formula	case	theory	remark	core-level Ga 2p3/2 binding energy (from the vacuum level of the adsorbate-free surface, calibrated to one measured line) [eV]
bare GaN(10-10)	surface Ga atom (bonded to 3 N, and to F of the adsorbate; 0.1 Å above the adsorbate-free surface's top heavy atom; one of 2 alike) beside reacted SF6 (split into F3S (on N), F (on N) and 2 × F (on Ga)), coverage 1.01 per nm²	HSE06 ΔSCF on r²SCAN+rVV10 geometries	its lab check passed, but had no case like this; its calibration, in a metal, may not carry over; other products may be lower	1122.01
(010) β-Ga2O3 hydroxylated to 5.8 bridging and 5.8 terminal OH/nm²	surface Ga atom (bonded to 5 O, and to O of the adsorbate; 1.8 Å below the adsorbate-free surface's top heavy atom) beside the adsorbed product of the step O-GaMe2* + O3 → O-GaMe(OOOMe)* (earlier: GaMe3 binds at O-H and loses Me as CH4), coverage 0.73 per nm²	PBEsol ΔSCF on r²SCAN+rVV10 geometries	its lab check passed, but had no case like this; its calibration, in a metal, may not carry over; the product may have lower forms	1122.05